Calculated properties

| formula | symmetry | method | B0 [GPa] |
|---|---|---|---|
| RhAl3 | P-6m2 | PET-OMAD-S (machine-learned potential) | 99 |